DFT results

- Li2CuTlAs2 (R3m), at 10 GPa: DFT (PBE) DOS within ~0.2 eV of E_F 0.095 states/eV per atom
- Sr2RuO2S2 (I4/mmm), +0.75% biaxial strain in the (110) plane: DFT (PBEsol) DOS within ~0.2 eV of E_F 0.533 states/eV per atom, spin polarization around the Fermi energy -29.38 %, largest atomic spin magnetic moment 1.157 μB, strain energy per atom 0.998 meV atom⁻¹, average in-plane stress (tensile positive) 1.418 GPa
- LaAl2Pb2 (P-3m1): DFT (PBE) (remark: doubtful) DOS within ~0.2 eV of E_F 0.506 states/eV per atom
- GeSi2C2 (R3m), at 4.5 GPa: rev-vdW-DF2 DOS within ~0.2 eV of E_F 0.208 states/eV per atom
- Ru3Ge (Pm-3m): DFT-LDA DOS within ~0.2 eV of E_F 1.719 states/eV per atom, avg. Fermi velocity v_F 2.575 10⁵ m/s
- CaHfAg2Sn4 (P4/mmm), -1.5% uniaxial strain along [110], other dimensions held: DFT (PBEsol) DOS within ~0.2 eV of E_F 0.416 states/eV per atom, strain energy per atom 2.129 meV atom⁻¹, uniaxial stress (tension positive) -1.951 GPa
- TiLi2Al (Fm-3m): RPBE DOS within ~0.2 eV of E_F 0.627 states/eV per atom, avg. Fermi velocity v_F 3.135 10⁵ m/s, Hill shear modulus 44.34 GPa, E_Hill 105.8 GPa, stiffness matrix element C11 86.14 GPa, stiffness matrix element C12 43.20 GPa
- TiNbC2 (P4/mmm): DFT-LDA DOS within ~0.2 eV of E_F 0.327 states/eV per atom, avg. Fermi velocity v_F 6.161 10⁵ m/s
- AlBNP (P-6m2): DFT-LDA DOS within ~0.2 eV of E_F 0.514 states/eV per atom, avg. Fermi velocity v_F 3.669 10⁵ m/s
- cadmium tin phosphide (R3m), +1.5% uniaxial strain along [0001], other dimensions held: DFT (PBEsol) DOS within ~0.2 eV of E_F 0.147 states/eV per atom, strain energy per atom 1.694 meV atom⁻¹, uniaxial stress (tension positive) 1.530 GPa
- Te (Pm-3m): PBE+D3(BJ) DOS within ~0.2 eV of E_F 0.562 states/eV per atom, avg. Fermi velocity v_F 15.59 10⁵ m/s
- NaCl-type yttrium monoselenide: PW91 DOS within ~0.2 eV of E_F 0.520 states/eV per atom, avg. Fermi velocity v_F 8.123 10⁵ m/s, Hill shear modulus 32.69 GPa, E_Hill 86.30 GPa, stiffness matrix element C11 195.8 GPa, stiffness matrix element C12 21.88 GPa
- Y2Cr2O3S3 (P-4m2): DFT (PBEsol) DOS within ~0.2 eV of E_F 0.357 states/eV per atom, spin polarization around the Fermi energy 92.25 %, largest atomic spin magnetic moment 2.619 μB
- tetragonal dimolybdenum nitride, -2.4% biaxial strain in the (001) plane: DFT (PBEsol) DOS within ~0.2 eV of E_F 0.650 states/eV per atom, strain energy per atom 27.17 meV atom⁻¹, average in-plane stress (tensile positive) -16.16 GPa
- FeTi2S2Se2 (C2/m), at 10 GPa: r²SCAN+rVV10 DOS within ~0.2 eV of E_F 0.444 states/eV per atom
- palladium(II) fluoride (P42/mnm), on the lattice of NiF2: DFT (PBE) DOS within ~0.2 eV of E_F 0.669 states/eV per atom